Calculated properties

With TASK, we obtain for a normal near-interface Si-Si bond with F introduced at the site in model 3 of the SiO2/Si(001) stack (1.6 angstroms inside the silicon from interface 1) (remark: one site in one model; shallow levels aren't counted; the passivant doesn't stay bonded at the defect; the defect moves or rebonds away from this site) a ground-state charge state in the p-type limit (E_F at the Si VBM) of 0.00 e and a most stable charge state for a Fermi level at the Si conduction-band edge of -1 e. With HISS, we obtain for the O interstitial near the interfaces of a HfO2/SiO2/Si(001) gate stack (within the amorphous SiO2 layer, 1.1 Å from its boundary with the upper (001) face of Si (interface 1), q = 0: bound to 2 Si, q = -2: bound to 2 Si) (remark: one site in one model; shallow levels aren't counted; the defect moves or rebonds away from this site; its depth differs with its charge) a ground-state charge state in the p-type limit (E_F at the Si VBM) of 0.00 e and a most stable charge state for a Fermi level at the Si conduction-band edge of -2 e.